Compound	System	Method	Remark	Result
gaseous Zn(OH)(acac)	name: (acetylacetonato)(hydroxo)zinc	PBE0-D3(BJ)//ωB97X-D3(BJ)	not checked against measurements	vertical ionization potential 8.85 eV; first adiabatic ionization energy 8.53 eV; electron affinity (adiabatic) 0.41 eV; VDE of the anion 0.71 eV
gaseous OsI	name: osmium monoiodide	PBE0-D3(BJ)//ωB97X-D3(BJ)	not checked against measurements; includes a large, rough spin-orbit shift; not a one-electron transition, so may not be a spectrum's first strong band	vertical ionization potential 8.07 eV
gaseous SnMe3(iPr)	name: isopropyltrimethyltin	B2GP-PLYP-D3(BJ)//ωB97X-D3(BJ)	not checked against measurements	vertical ionization potential 8.73 eV; first adiabatic ionization energy 7.77 eV
gaseous GaCl3(NHMe2)	name: trichloro(dimethylamine)gallium	B2GP-PLYP-D3(BJ)//ωB97X-D3(BJ)	not checked against measurements	vertical ionization potential 10.71 eV; adiabatic ionization energy (cation is a weakly bound complex of fragments) 9.44 eV; electron affinity (adiabatic) 0.48 eV; VDE of the anion 2.32 eV
gaseous GeH(vinyl)	name: hydrido(vinyl)germanium	B2GP-PLYP-D3(BJ)//ωB97X-D3(BJ)	not checked against measurements	vertical ionization potential 8.73 eV; ionization energy (adiabatic, cation rearranged) 7.30 eV; EA_v 0.83 eV; electron affinity (adiabatic) 0.92 eV; VDE of the anion 0.93 eV
gaseous SiOCl	name: chlorooxosilicon	PBE0-D3(BJ)//ωB97X-D3(BJ)	not checked against measurements	vertical ionization potential 10.35 eV; EA_v 2.48 eV; electron affinity (adiabatic) 3.02 eV; VDE of the anion 3.51 eV
gaseous TiCl4(AsH3)	name: (arsine)tetrachlorotitanium	PBE0-D3(BJ)//ωB97X-D3(BJ)	not checked against measurements	vertical ionization potential 9.83 eV; first adiabatic ionization energy 9.20 eV; EA_v 2.31 eV; electron affinity (adiabatic) 2.80 eV; VDE of the anion 3.16 eV
gaseous TaCl2Br2	name: dibromodichlorotantalum	CCSD(T)//ωB97X-D3(BJ)	not checked against measurements	vertical ionization potential 7.30 eV; first adiabatic ionization energy 7.00 eV; EA_v 1.66 eV; electron affinity (adiabatic) 1.98 eV; VDE of the anion 2.29 eV
gaseous ZrF3(OH)	name: trifluoro(hydroxo)zirconium	r²SCAN-D4//ωB97X-D3(BJ)	not checked against measurements	vertical ionization potential 12.39 eV; first adiabatic ionization energy 11.64 eV; electron affinity (adiabatic) 0.26 eV; VDE of the anion 1.44 eV
gaseous Ir(Me-amd)(CO)	name: carbonyl(N,N'-dimethylacetamidinato)iridium	r²SCAN-D4//ωB97X-D3(BJ)	not checked against measurements	vertical ionization potential 6.84 eV; first adiabatic ionization energy 6.67 eV; EA_v 0.81 eV; adiabatic electron affinity including structural rearrangement of the anion 1.32 eV; E(neutral) − E(anion) at the rearranged anion geometry 2.50 eV
gaseous ZnMe(OCH2CF3)	name: methyl(2,2,2-trifluoroethoxo)zinc	PBE0-D3(BJ)//ωB97X-D3(BJ)	not checked against measurements	vertical ionization potential 9.93 eV; first adiabatic ionization energy 9.51 eV; electron affinity (adiabatic) 0.22 eV; VDE of the anion 1.26 eV
gaseous GaH3(C2H4)	name: (ethylene)trihydridogallium	CCSD(T)//ωB97X-D3(BJ)	not checked against measurements	vertical ionization potential 10.54 eV; ionization energy (adiabatic, cation rearranged) 8.08 eV; electron affinity (adiabatic) 0.49 eV; VDE of the anion 1.79 eV
gaseous Mg(NHMe)2	name: bis(methylamido)magnesium	CCSD(T)//ωB97X-D3(BJ)	not checked against measurements	vertical ionization potential 8.04 eV; first adiabatic ionization energy 7.75 eV; electron affinity (adiabatic) 0.31 eV; VDE of the anion 0.85 eV
gaseous SiMe2(NEt2)	name: (diethylamido)dimethylsilicon	r²SCAN-D4//ωB97X-D3(BJ)	not checked against measurements	vertical ionization potential 6.29 eV; first adiabatic ionization energy 5.40 eV; EA_v 0.03 eV; electron affinity (adiabatic) 0.70 eV; VDE of the anion 1.45 eV
gaseous NbH5	name: niobium pentahydride	CCSD(T)//ωB97X-D3(BJ)	not checked against measurements	vertical ionization potential 11.13 eV; ionization energy (adiabatic, cation rearranged) 7.83 eV; EA_v 1.44 eV; electron affinity (adiabatic) 1.72 eV; VDE of the anion 1.86 eV
gaseous SiMe2(vinyl)	name: dimethyl(vinyl)silicon	PBE0-D3(BJ)//ωB97X-D3(BJ)	not checked against measurements	vertical ionization potential 7.09 eV; first adiabatic ionization energy 6.19 eV; EA_v 0.41 eV; electron affinity (adiabatic) 0.87 eV; VDE of the anion 1.41 eV
gaseous Co(MeCp)H	name: hydrido(methylcyclopentadienyl)cobalt	ωB97M-V//ωB97X-D3(BJ)	not checked against measurements; spin-contaminated	vertical ionization potential 8.16 eV
gaseous HfCp2Me	name: bis(cyclopentadienyl)(methyl)hafnium	ωB97M-V//ωB97X-D3(BJ)	not checked against measurements	vertical ionization potential 5.59 eV; first adiabatic ionization energy 5.55 eV
gaseous SnFBr3	name: tribromofluorotin	ωB97M-V//ωB97X-D3(BJ)	not checked against measurements	vertical ionization potential 11.28 eV; first adiabatic ionization energy 10.64 eV; EA_v 1.48 eV; electron affinity (adiabatic) 2.62 eV; VDE of the anion 3.52 eV
gaseous Zr(NH2)3(NMe2)	name: triamido(dimethylamido)zirconium	B2GP-PLYP-D3(BJ)//ωB97X-D3(BJ)	not checked against measurements	vertical ionization potential 8.03 eV; first adiabatic ionization energy 7.11 eV
gaseous AlH(NHtBu)	name: (tert-butylamido)hydridoaluminium	PBE0-D3(BJ)//ωB97X-D3(BJ)	not checked against measurements	vertical ionization potential 7.46 eV; first adiabatic ionization energy 6.24 eV; EA_v 0.54 eV; electron affinity (adiabatic) 0.93 eV; VDE of the anion 1.25 eV
gaseous NiCl(OH)	name: chloro(hydroxo)nickel	ωB97M-V//ωB97X-D3(BJ)	not checked against measurements	vertical ionization potential 10.99 eV; first adiabatic ionization energy 10.92 eV; EA_v 2.02 eV; electron affinity (adiabatic) 2.25 eV; VDE of the anion 2.44 eV
gaseous Sn(hmds)	name: (bis(trimethylsilyl)amido)tin	r²SCAN-D4//ωB97X-D3(BJ)	not checked against measurements	vertical ionization potential 6.10 eV; first adiabatic ionization energy 5.74 eV; EA_v 0.91 eV; electron affinity (adiabatic) 1.22 eV; VDE of the anion 1.38 eV
gaseous AlFCl2	name: dichlorofluoroaluminium	r²SCAN-D4//ωB97X-D3(BJ)	this method's mean absolute error is over its lab check's limit	vertical ionization potential 11.66 eV